GGA-PBEsol gives a neutral H vacancy (2-fold site) in Ba2CdH6 (I4/mmm) (36-atom cell) (remark: doubtful) a theoretical maximum gap around the Fermi energy of 0.221 eV.

PET-OMat-S (machine-learned potential) gives the (001) surface of RbAgS3 (C2/c) (slab thickness = 7.0 Å) a surface energy σ of 0.1 J m-2.

r2SCAN meta-GGA gives iron replacing rhodium in NbRhNi4 (F-43m) (site fraction 1/4) a cell length a of 6.607 Å and an average of the 16 shortest interatomic distances from the doping site of 2.765 Å.

BEEF-vdW predicts that the (110) surface of IrNi4Zn5 (P4/mmm) (slab thickness = 6.2 Å) has a work function Φ of 5.0 eV.

r2SCAN+D3(BJ)-ATM+SOC gives the (11-20) surface of SrPdSb (P-6m2) (slab thickness = 4.5 Å) a theoretical band gap of 0.0 eV.

r2SCAN meta-GGA gives ZrNbCAs (P-3m1) a density of states within about 0.2 eV of the Fermi energy of 0.192 states/eV per atom.

r2SCAN meta-GGA gives KSn2S4 (Cm) an average volume per atom of 30 Å3/atom.

GGA-PBEsol gives ZrSnS4 (Imma) an average volume per atom of 23 Å3/atom.

r2SCAN meta-GGA predicts that neutral interstitial argon in CsAlTe3 (P21/c) (40-site supercell, all Δμ = 0 relative to the elemental phases) (remark: doubtful: it includes the strain energy of another functional's geometry) has an E_f of 0.8 eV.

HSE06 hybrid DFT gives gallium replacing copper in Pt7Cu (Fm-3m) (site fraction 1/4) (remark: doubtful) a substitution energy E_sub of -1.6 eV.

r2SCAN meta-GGA predicts that the (10-11) surface of GaSiO3 (P-31m) (10.1 Å film) has an ionization potential (IP) of 7.2 eV.

HSE06 hybrid DFT gives a (11-20) thin film of LiZrSe2 (thickness ≈ 11 Å, S substituted for the outermost Se) a theoretical band gap of 0.0 eV.